First-principles data

At the r2SCAN+rVV10 level, InCu2Bi2O4Te2 (space group I4/mmm, #139) shows an energy of formation of -0.99 eV/atom.
According to r2SCAN, CuZnS2 (space group R3m) has an energy of formation of -0.59 eV/atom.
According to r2SCAN, ScBeRbO3 (space group P2_1/m, #11) has a calculated least direct gap of 4.90 eV.
According to r2SCAN, Ba3InAlSi2 (space group Imm2) has a calculated band gap of 0.00 eV.
At the r2SCAN level, SnCdEu (space group P6_3mc, #186) shows a site moments (Eu) of 6.89 μB and a site moments (Sn) of -0.05 μB.
At the r2SCAN+rVV10 level, HfTl2Cl2F4 (space group C2/m, #12) shows an electrons per atom (filled shells, Cl 3p) of 5.4, a band centre from the valence band top (filled shells, Cl 3p) of -1.82 eV, an electrons per atom (filled shells, F 2p) of 5.6 and a band centre from the valence band top (filled shells, F 2p) of -3.30 eV.
According to r2SCAN, RuPdF6 (space group P-31c, #163) has a nearest neighbours (Ru–F) of 1.92 Å and a nearest neighbours (Pd–F) of 2.18 Å.
At the r2SCAN+U level, Ni3Fe2SbP6O24 (space group R3, #146) shows a nearest neighbours (P–O) of 1.48 Å, a nearest neighbours (Sb–O) of 1.92 Å, a nearest neighbours (Ni–O) of 1.94 Å and a nearest neighbours (Fe–O) of 1.97 Å.